Task: estimate the LDA result for the neutral magnesium vacancy (V_Mg) (site 2 of 3) in monoclinic SrMg6In6 (No. 12) (26-atom cell).
Answer: electronic density of states near the Fermi level (within about 0.4 eV) 0.439 states/eV per atom

Task: estimate the r2SCAN result for VMn2Al5 (I4/mmm) (remark: doubtful: it includes the strain energy of another functional's geometry).
Answer: formation energy -0.3 eV/atom

Task: estimate the HSE06 result for Ge substituting for Al in RuCuAl2 (Fm-3m) (1 in 16).
Answer: electronic density of states near the Fermi level (within about 0.4 eV) 0.300 states/eV per atom

Q: What does SG4 give for molybdenum replacing ruthenium (Mo_Ru) in WC-type RuB (1 in 18)?
A: The electronic density of states near the Fermi level (within about 0.4 eV) is 0.344 states/eV per atom.

Task: estimate the r2SCAN result for tetragonal SrLa5In4 (No. 123).
Answer: cell parameter a 3.955 Å, unit cell dimension c 22.07 Å, density ρ 5.970 g/cm³, avg. NN distance rNN 3.450 Å and minimum nearest-neighbour distance 3.360 Å

Q: What does HSE06 give for a (110)-oriented monoclinic MnCo4Pd surface (No. 10) (6.6 Å film)?
A: The magnetic moment per atom is 2.1 μB per atom.

Q: What does MACE-MPA-0 (machine-learned potential) give for a neutral interstitial boron atom (B_i) in tetragonal Ba7Bi3O2 (No. 139) (24-atom cell, from the pure elements)?
A: The E_form is 1.9 eV.

Task: estimate the LDA result for a two-dimensional crystal of monoclinic Bi3SbS2Te4 (No. 6) (2 layers) (remark: doubtful).
Answer: ionization potential (IP) 5.0 eV